Computed values

* amorphous InGaZnO₄ slab bearing 6.9 OH per square nanometer of surface, band of the bend of OH bonded to two Zn (the lower in wavenumber of 2 such; one mode per cell) at the reacting site after the step O-AlCl2* + H2O → O-AlCl(OH)* + HCl (earlier: AlCl3 monomer binds at O-H and loses Cl as HCl), in-plane cell area of 1.2 nm²: r2SCAN+rVV10 (remark: not checked against measurements; one small patch, and a learned potential made the glass; noisy force constants; the product may have lower forms) infrared band strength per cell for out-of-plane polarisation 18 km/mol
* the gas-phase protolysis SnH2(CH3)2 + H2 → SnH3(CH3) + CH4: ωB97M-V//ωB97X-D3(BJ) (remark: this method missed its lab check on activation energies) H(TS) − H(separated reactants) at 298 K on the singlet (S = 0) surface 280.2 kJ/mol